Simulation summary

[r2SCAN+D3(BJ)] IrSeF (space group P3m1, trigonal), on the lattice of IrSF: B0 = 101 GPa